Computed values

Task: estimate the PBEsol+SOC result for LiCaSn (P-6m2, hexagonal).
Answer: phonon energy below which half of the resistivity at 77 K lies 9.6 meV

Q: What does r²SCAN give for tricopper silicide (Imm2, orthorhombic)?
A: The phonon energy below which half of the resistivity at 77 K lies is 14 meV.

Q: What does r²SCAN give for Mg6Cu16Si7-type Nb6Ni16Ge7?
A: The phonon energy below which half of the resistivity at 77 K lies is 16 meV.

Task: estimate the r²SCAN result for Pt5ZnP (P4/mmm, tetragonal).
Answer: phonon energy below which half of the resistivity at 77 K lies 9.5 meV

Q: What does r²SCAN give for Ni3Sn4 (R-3m, rhombohedral)?
A: The phonon energy below which half of the resistivity at 77 K lies is 13 meV.

Task: estimate the r²SCAN result for D024 DyAl3.
Answer: phonon energy below which half of the resistivity at 77 K lies 15 meV

Task: estimate the r²SCAN result for SrPdZn (Pnma, orthorhombic).
Answer: phonon energy below which half of the resistivity at 77 K lies 9.9 meV

Q: What does r²SCAN give for SrCoB (P4/nmm)?
A: The phonon energy below which half of the resistivity at 77 K lies is 14 meV.

Q: What does r²SCAN give for Sc2InS (R-3m)?
A: The phonon energy below which half of the resistivity at 77 K lies is 7.6 meV.

Task: estimate the r²SCAN result for Sr2CuO4 (I4/mmm).
Answer: phonon energy below which half of the resistivity at 77 K lies 26 meV

Task: estimate the r²SCAN result for Ti3Mo3Ge2Si (P-62m, hexagonal).
Answer: phonon energy below which half of the resistivity at 77 K lies 17 meV

Task: estimate the r²SCAN result for ZrNbP (Pnma, orthorhombic).
Answer: phonon energy below which half of the resistivity at 77 K lies 21 meV